Q: What does DD-PBE0 on HSE06 geometries give for Ca incorporated on the Al sublattice adjacent to Ca incorporated on the Al sublattice in w-AlN (charge 0, spin 1, about C1 symmetry, nucleus: N with 3 Al at 1.90 to 1.95 Å and 1 Ca at 2.19 Å, 3.4 Å from the atom with the most spin)?
A: The isotropic ¹⁴N hfcc is 11.8 MHz, the axial part b of the ¹⁴N hyperfine interaction (A∥ = a_iso + 2b) is 17.7 MHz, the ¹⁴N NQCC is 4.90 MHz and the net unpaired spin inside the atomic Voronoi polyhedron is 0.736 electrons.

Q: What does r2SCAN meta-GGA give for an O atom (bonded to 1 In, 2 Ga and 1 Zn; 2.93 Å from the defect) at an O vacancy with one H 2.9 Å away (charge -1; as H on metal; the missing O was bonded to 3 In; the metals nearest to the vacant site are In at 1.9 Å, In at 1.9 Å, In at 2.0 Å, Zn at 2.9 Å and Ga at 3.5 Å) in a-InGaZnO4 (cooling rate 3 K/ps) (remark: such values missed their lab check; a learned potential made the glass; metals trap two of the electrons, and in HSE06 such forms are almost never as stable as charge +1; includes a lasting rearrangement of the glass)?
A: The C_Q (e²qQ/h) of ¹⁷O is 3.39 MHz and the electric-field-gradient (EFG) asymmetry η is 0.78.